Simulation summary

| compound | space group | functional | shear modulus [GPa] | Young's modulus [GPa] |
|---|---|---|---|---|
| orthorhombic CaLa₂Bi₂ intermetallic | Pnma | r²SCAN | 19 | 50 |
| tetragonal Ta₄FeGa intermetallic | P4/mcc | r²SCAN | 117 | 295 |
| tetragonal copper tin telluride (Cu₃SnTe₄) | I4̄2m | r²SCAN+rVV10 | 20 | 54 |
| tetragonal MgGeAs₂ | I4̄2d | r²SCAN+rVV10 | 29 | 75 |
| cubic iron titanium silicide (Fe₂TiSi) | Fm3̄m | r²SCAN | 171 | 419 |
| Ni4Ga3Ge | R3 | r²SCAN | 75 | 196 |
| tetragonal scandium telluride (ScTe₄) | P4/mcc | r²SCAN+rVV10 | 21 | 51 |
| Mn3Fe3Ga2 | Pmmm | r²SCAN | 64 | 162 |
| L12 LiAl₃ | - | r²SCAN | 50 | 120 |
| rock-salt ScBi | - | r²SCAN+rVV10 | 38 | 95 |
| YGa3 | Pm-3m | r²SCAN | 40 | 102 |
| trigonal strontium zinc niobium oxide (Sr₃ZnNb₂O₉) | P3̄m1 | r²SCAN | 67 | 175 |
| monoclinic hafnium tantalum selenide (HfTa₂Se₆) | C2/m | r²SCAN+rVV10 | 28 | 68 |
| monoclinic Zn₃Se₂S | Cc | r²SCAN | 32 | 83 |
| La2HgO4 | Pnma | r²SCAN | 35 | 95 |
| tetragonal barium copper scandium oxide (Ba₂CuScO₄) | P4/mmm | r²SCAN | 39 | 103 |
| EuIr2As2 | P4/nmm | r²SCAN | 58 | 155 |
| monoclinic In₃AsP₂ | Cc | r²SCAN+rVV10 | 32 | 83 |
| orthorhombic yttrium rhodium silicide (YRh₃Si₂) | Imma | r²SCAN | 103 | 262 |
| beta-MoGe2 | I4/mmm | r²SCAN | 151 | 353 |
| Ti4ZnGa3 | Fmmm | r²SCAN | 69 | 176 |
| tetragonal Zr₃GeO₈ | I4̄2m | r²SCAN | 64 | 175 |
| ZnCN2 | I-42d | r²SCAN | 24 | 65 |
| orthorhombic calcium tin oxide (Ca₂SnO₄) | Pbam | r²SCAN | 71 | 181 |